TlSr$_{2}$AsI$_{2}$ (P$\bar{6}$m2, No. 187)
functional: PBE
minimum optical phonon frequency ω$_{min}$ at the Γ point (imaginary modes negative): 30.98 1/cm